compound, symmetry, system, method, remark, "theoretical direct gap Eg,dir [eV]"
tetragonal ordered Cd0.5Zn0.5S, P4/mmm, same cell size and shape as CdZnSe2, HSE06, doubtful, 1.267